DFT results

When Ag1 Cu1 Ga2 Se4 (space group I-4, #82) (under biaxial strain of +2% in the (001) plane, other dimensions fixed) is calculated with DFT-PBE, the average distance from each atom to its closest neighbor is 2.516 angstrom, the d_min(Se–first shell) is 2.490 angstrom and the longest Se bond length in the first coordination shell is 2.674 angstrom.